compound; space group; system; method; DOS near EF (about ±0.4 eV) [states/eV per atom]; strain-induced change in total energy [meV per atom]; mean in-plane normal stress in the tension-positive convention [GPa]
HfZrV10; C2/m; +0.8% equibiaxial strain in (001); hybrid DFT (HSE06); 1.125; 1.313; 1.693